Calculated properties

[r²SCAN+rVV10//rev-vdW-DF2] SiHF* dissociation to SiF* + H* at the (111) surface of platinum (remark: the same calculation in rev-vdW-DF2 missed its lab check; the saddle is mainly another motion than the bond's breaking): energy barrier for the surface reaction from the adsorbed initial state = 0.04 eV
[DFT-r2SCAN] normal Ge-O bond in the near-interface region of the GeO2/Ge(001) stack, 1.4 Å into the amorphous GeO2 from interface 1, total charge 0, reaction: Ge-O + H2 → Ge-H + H-O (remark: one path at one site in one model; may include a change elsewhere in the stack; not checked against measurements): ΔE_IS vs. neutral site + H2(g) = 0.11 eV, apparent activation energy relative to the separated neutral site and gas-phase H2 = 1.63 eV, final-state energy relative to the isolated neutral site and gas-phase H2 = -0.07 eV
[DFT-r2SCAN] amorphous InGaZnO_x (In/Ga/Zn molar ratio 1/1/2), O atom (bonded to 1 In and 3 Zn; 2.50 Å from the defect) at interstitial H (charge -1; as H on metal; nearest metals Zn at 1.8 Å, Zn at 1.8 Å, Zn at 2.5 Å, Zn at 2.7 Å and In at 3.0 Å) (remark: such values missed their lab check; a learned potential made the glass; usually not the lowest form at this charge): ¹⁷O quadrupole coupling C_Q (eQV_zz/h) = 3.76 MHz, electric-field-gradient (EFG) asymmetry η = 0.54
[RPBE//rev-vdW-DF2] the reaction Ni(iPr-dad)2* → Ni(iPr-dad)* + iPr-dad* on Ni/Si-terminated NiSi(111) precovered with 0.6 iPr-dad per nm², 1.54 nm² cell, iPr-dad: 1,4-diisopropyl-1,4-diazabutadiene (remark: the layer rearranges into a higher form than its reference, and a lower one may exist; the clean surface's value is doubtful; DFT didn't follow the whole path; it binds differently on the clean surface): change in transition-state energy from the clean surface, with both energies relative to the gas = 1.55 eV
[HSE06 on r²SCAN geometries] a-Ga-Zn-O (cation ratio Ga:Zn = 2:1), O atom (bonded to 1 Ga and 3 Zn; 3.27 Å from the defect) at interstitial H (charge +1; as a hydroxyl; nearest metals Ga at 2.4 Å, Zn at 2.4 Å, Ga at 2.6 Å, Ga at 3.1 Å and Ga at 3.3 Å) (remark: such values missed their lab check; a learned potential made the glass): ¹⁷O quadrupole coupling C_Q (eQV_zz/h) = -3.63 MHz
[binary-encounter-Bethe (BEB) theory on Hartree-Fock orbitals with an ωB97M-V threshold] gaseous GeCl2(NEt2), name: dichloro(diethylamido)germanium (remark: this method missed its lab check; its ionization threshold is unsure): peak electron-impact TICS = 21.4 Å²
[r²SCAN-D4/SMD//B3LYP-D4 with 12 explicit outer waters] the aqueous equilibrium [Cd(C3H2O4)(H2O)6] ⇌ [Cd(C3H2O4)(OH)(H2O)4]⁻ + H2O + H⁺, ligand, in any protonation state: malonate (remark: the same calculation in ωB97M-V/SMD missed its lab check; the method's mean absolute error on like measurements is 2.6 log units): pK_a at 25 °C = 6.2
[DFT-HSE06] zinc blende SiGe, point defect Ni_Si, an ordered alloy, charge -2, spin 1, about C3v symmetry, nucleus: Si with 4 Ge at 2.40 to 2.41 Å, 3.87 Å from the atom with the most spin, mean of 6 alike (remark: the isotropic part lacks core polarization): ²⁹Si A-tensor principal component of least magnitude = -12.0 MHz, intermediate-magnitude principal value of the ²⁹Si hyperfine tensor = -12.5 MHz, largest-magnitude principal component of A(²⁹Si) = -16.1 MHz
[HSE06 on r²SCAN geometries] S-doped Ge (Fd-3m, 6.8×10²⁰ cm⁻³, 1.56 at.% substitutional S), periodic charge-neutral doping, pristine r2SCAN lattice constants, SOC not included, using the L-valley conduction band edge (remark: not checked against measurements; the band edge that is followed isn't the host's outermost in this method): calculated energy gap of the pure host crystal = 0.734 eV
[r²SCAN+rVV10] free-standing (010) slab of polar orthorhombic (Pca21) HfO2 with 6 cation layers, 2×1 surface cell, polar axis c, bare, 2 Gd on the Hf sublattice and 1 O vacancy per 53 Å² cell, defects in the middle layers (remark: not checked against measurements; includes the doped film's leaving its phase; the k-mesh can miss a band edge; 4f levels left out): ionisation potential at the surface with the higher vacuum level before doping = 7.86 eV, ionization potential, face with the lower vacuum level before doping = 8.20 eV, electron affinity at the face with the higher vacuum level before doping = 3.93 eV, EA on the side with the lower vacuum level before dopant incorporation = 4.26 eV, calculated VBM–CBM gap (counting any surface states) = 3.94 eV
[LAK on r²SCAN geometries] am-InGaZnO4, O atom (bonded to 2 In and 1 Ga; 3.49 Å from the defect) at an O vacancy with one H 3.5 Å away (charge -1; as H on metal; the missing O was bonded to 3 In and 1 Ga; the metals nearest to the vacant site are In at 1.6 Å, In at 1.8 Å, In at 2.2 Å, Zn at 3.5 Å and Ga at 3.6 Å) (remark: such values missed their lab check; a learned potential made the glass; metals trap two of the electrons, and in HSE06 such forms are almost never as stable as charge +1): ¹⁷O quadrupole coupling C_Q (eQV_zz/h) = 4.74 MHz
[optB88-vdW//rev-vdW-DF2] MoOCl3(ads) on NH-precovered Mo(110) with a NH areal density of 10.7 × 10^14 cm⁻², lateral cell area: 1.12 nm² (remark: the same calculation in rev-vdW-DF2 missed its lab check on clean surfaces; the layer rearranges into a higher form than its reference, and a lower one may exist; it may split as it lands; an adsorbed state may be short-lived): ΔE_ads relative to the clean surface (positive = weaker adsorption) = 2.45 eV
[RPBE on rescaled r²SCAN geometries] PtAl2 (Fm-3m), free-standing 1.14 nm diameter [110] nanowire, 25 atoms per repeat, as Al16Pt9 (remark: this method missed its lab check on elements' work functions): Φ = 4.16 eV
[HSE06 ΔSCF on r²SCAN+rVV10 geometries] bare β-Si3N4(0001), surface Si atom (bonded to 3 N, and to O of the adsorbate; 0.3 Å below the adsorbate-free surface's top heavy atom; Si-N 1.70 to 1.77 Å, Si-adsorbate O 1.69 Å) beside intact adsorbed CoCp(CO)2, coverage 0.67 per nm² (remark: its lab check passed, but had no case like this; the surface is metastable, as it has a lower form): binding energy E_b of the silicon 2p3/2 level with respect to the vacuum level of the surface without adsorbates (calibrated to one measured line) = 108.05 eV, Si 2p3/2 core-level shift with respect to the substrate line = 1.24 eV
[LC-ωPBE-D3(BJ)/SMD//B3LYP-D4] aqueous-phase reaction of OH⁻ and N(CH3)4⁺ with the silicon cluster model Si(SiH3)2F-SiH3 that breaks the Si–Si bond, explicit solvation by 3 extra waters, 1 molar etchant in preassociated form, associative channel (remark: this method missed its lab check; in ωB97M-V/SMD it lies below a neighboring minimum, so is no barrier from that side; a structure keeps a stray imaginary mode): G(TS1) − G(separated reactants) for Si–O bond formation with H transfer at 25 °C = 14.8 kJ mol⁻¹
[rev-vdW-DF2] pyridine adsorbed on bare TaC(100), coverage 0.78 per nm², intact: shortest N-Ta bond length between adsorbate and surface = 2.34 Å
[HISS] anatase titanium dioxide, point defect Co_Ti, spin-polarized, total moment 2 μB at charge state +1 and 1 μB at charge state 0 (remark: the same atoms are lower as another defect; a lower electronic state was found; such values missed their lab check): vertical transition energy for radiative electron capture, initial charge state +1 = 1.65 eV
[G0W0@ωB97X-D3(BJ)//ωB97X-D3(BJ)] gaseous SnF(OH), name: fluoro(hydroxo)tin (remark: not checked against measurements): binding energy of the occupied level numbered 8 from the HOMO, degenerate sets counted once = 34.7 eV
[DFT-HSE06] V_As defect in the vicinity of the interface between Al2O3 and the Ga-terminated (001) surface of GaAs, interface 1 (Al2O3 on the upper cation-terminated (001) face of GaAs), 7.6 Å into GaAs, bonded to 4 Ga (remark: one site in one model): net magnetic moment (spin only) in charge state +1 = 0.00 Bohr magnetons, minimum gallium–gallium separation across the vacancy in the +1 charge state = 2.95 Å
[rev-vdW-DF2] Si2H6/Si-terminated NbSi2(10-12) with an Cl precoverage of 9.1 nm⁻², lateral cell area: 1.53 nm² (remark: the surface itself rearranges; the layer rearranges into a lower form than its reference; an adsorbed state may be short-lived; it may split as it lands; the layer has a lower arrangement that the search missed; the search may have missed a lower arrangement of the layer; may include a further rebuilding of the surface): largest Si-H bond length inside the adsorbate = 1.50 Å, d_Si–Si of the adsorbed species = 2.35 Å
[DFT-r2SCAN] diamond (carbon), point defect F_C, -1 charge state, C_3v configuration: F–C bond length at the defect = 1.327 Å, net spin magnetic moment = 2 Bohr magnetons
[optB88-vdW on rev-vdW-DF2 geometries] bare (110)-oriented RuAl surface, ordered monolayer of the phosphonic acid C12H27O3P (R-PO(OH)2 → RPO3H* + ½ H2, R = dodecyl), molecules packed at 3.99 per nm², 1 to a cell (remark: not checked against measurements; r2SCAN+rVV10's magnetism here may be an artefact): average reaction energy per adsorbate (uncoated surface and gas as reference, negative = favourable) = -3.39 eV
[PBE0-D3(BJ)/SMD//B3LYP-D4] aqueous hydrolysis of the Si-N bond of Si(OSiH3)3-NHSiH3 (SiON cluster model) assisted by NH3, 1 M etchant, 3 more waters treated explicitly, associative channel (remark: this method missed its lab check; the change with temperature is unreliable; ωB97M-V's Si-N barriers are far below those from measured etch rates): log10 of the pseudo-first-order Eyring rate constant per bond in s⁻¹ at 80 °C and 1 mol/L etchant = 2.8
[r²SCAN+rVV10] Zn2SiO4 in non-crystalline form, reaction Si-O + H2 → Si-H + H-O of one molecule with one Si-O bond, attack on Si with 4 O ligands, at one bond of length 1.6 Å selected for a low TS, leaving O attached to 1 Si and 1 Zn at 109° relative to the bond (remark: not checked against measurements; a learned potential made the glass; the search is unsure in glasses with a metal): energy of the molecular precursor state relative to the gas-phase molecule plus the empty glass = -0.03 eV